oxygen vacancy near the interface of (0001)-oriented GaN with HfO2 (amorphous HfO2 on GaN(000-1) (N face), interface no. 2, 1.9 Å from the interface into the HfO2, site with 2 Hf nearest neighbours) was studied in HSE06 (remark: one site in one model; one charge is only metastable; a nearby site is lower; a lower state of another sort isn't counted; includes a wider rearrangement of the stack; not converged with the cell's size; a lower structure may be missing; this method missed its lab check), where its thermodynamic charge transition level ε(+2/-1) referenced to the GaN valence band maximum equals 3.56 eV, its Ec − E(+2/-1), GaN equals -0.35 eV, its +2/-1 CTL referenced to the VBM of amorphous HfO2 equals 4.34 eV and its CTL (+2/-1) depth below the a-HfO2 CBM equals 1.22 eV.
Within r2SCAN, oxygen vacancy near the interface of (0001)-oriented GaN with Al2O3 (1.1 Å deep in a-Al2O3 on N-face GaN (000-1), interface 2) (remark: one site in one model; one charge is only metastable; the glass itself may hold the carrier; the defect moves or rebonds away from this site; a lower structure may be missing; the same calculation in HSE06 missed its lab check) is found to have a thermodynamic charge transition level ε(+2/0) referenced to the GaN valence band maximum of 2.45 eV.